crystal, space group, case, functional, remark, result
single interstitial Pt atom in a-Ta4N, -, "relaxed from the largest voids, mean over sites", r2SCAN, not checked against measurements; a learned potential made the glass, solution energy relative to bulk Pt -1.77 eV
TaSi2, P6222, "B trapped at a vacancy of Si, B next to 7 Si and 5 Ta, including the vacancy's formation, B taken from α-rhombohedral B, removed Si referred to the pure element", RPBE on rescaled r²SCAN geometries, not checked against measurements, solution energy without ZPE correction 1.38 eV
single interstitial Ag atom in a-Mo2C, -, "relaxed from the largest voids, mean over sites", PBEsol on r²SCAN geometries, not checked against measurements; a learned potential made the glass, solution energy relative to bulk Ag 2.32 eV
WSi2, #139, "interstitial helium atom, most stable site, He next to 4 Si, He taken from He gas", PBEsol on rescaled r²SCAN geometries, not checked against measurements, solution energy without ZPE correction 5.38 eV; E_sol incl. r2SCAN ZPE 5.53 eV
single interstitial Co atom in a-La2Hf2O7, -, "charge +3, Fermi level at mid-gap, mean over cells' lowest sites", HSE06 on r²SCAN geometries, not checked against measurements; a learned potential made the glass; the glass settled further in some cells, solution energy relative to a free Co atom -2.54 eV
TiB2, #191, titanium-site cadmium, PBEsol on r²SCAN geometries, not checked against measurements; may not be converged with the cell's size, "defect formation energy of dissolved Cd, chemical potentials fixed by bulk Cd and bulk Ti 6.89 eV"
Nb2N, #162, "niobium-site beryllium, rich limits set by the pure elements or spontaneous vacancies, ignoring other compounds", optB86b-vdW on r²SCAN geometries, not checked against measurements, "solution energy of Be under Nb-rich conditions, relative to bulk Be 2.38 eV; solution energy of Be under N-rich conditions, relative to bulk Be 0.81 eV"
Al2Pt, #225, "platinum-site vanadium, rich limits set by the pure elements or spontaneous vacancies, ignoring other compounds", RPBE on r²SCAN geometries, not checked against measurements, "solution energy of V under Pt-rich conditions, relative to bulk V 4.32 eV; solution energy of V under Al-rich conditions, relative to bulk V 1.68 eV"